DFT results

Within harmonic transition-state theory on RPBE//rev-vdW-DF2, the reaction Ru(CH2CHCHCH2)(PhEt)* → Ru(CH2CHCHCH)(PhEt)* + H* on Ru(10-15) (PhEt: ethylbenzene) (remark: an adsorbate's ring lies on the surface, and has nearly left its metal) is found to have a log10 of the backward rate constant in site⁻¹ s⁻¹ at 300 °C and unit coverages of -4.4.